First-principles data

AlBeCrSe₄ (No. 74) by PBEsol → energy of formation -0.69 eV per atom
AuCd₂GaTe₄ (No. 121) by r2SCAN+rVV10 → density 6.51 g/cm³, energy above competing phases 42 meV/atom, cohesive energy 2.80 eV/atom